Cl replacing Cu at the Σ5 [001](210) symmetrical tilt boundary of fcc Cu, 1 Cl atom per 0.14 nm² of GB, loaded normal to the GB at 0 K, lateral dimensions fixed, 30-site bicrystal, minimum width 3.6 Å, GB spacing 12 Å, strain relative to the clean bicrystal length, tension positive by DFT (PBEsol) => normal stress at 0% strain -9.0 GPa, normal stress at 3% strain -8.2 GPa, normal stress at 6% strain -4.7 GPa, normal stress at 9% strain -1.1 GPa, normal stress at 12% strain 0.8 GPa, normal stress at 15% strain 1.7 GPa